compound	system	functional	remark	result
cyclo[C(CH2CH3)CHCH(O)CHCHCH]* → cyclo[C(CHCH3)CHCH(O)CHCHCH]* + H* on Mo(111)	-	optB88-vdW//rev-vdW-DF2	not checked against measurements	reaction energy with each species adsorbed separately -0.47 eV
bare Ru(0001) slab	reaction [C4H7O]* + HfCp(NMe2)3 → NMe2* + [C4H7O]Hf(C5H5)(NMe2)2* (HfCp(NMe2)3 = (cyclopentadienyl)tris(dimethylamido)hafnium) at a full inhibitor layer of butanal (bound by butanal → C4H7O* + ½ H2; 3.8 per nm²), 1.57 nm² cell	optB88-vdW//r2SCAN+rVV10	not checked against measurements; a product has no bond to the surface, and might desorb	reaction energy from the separated reactants to the adsorbed products -0.82 eV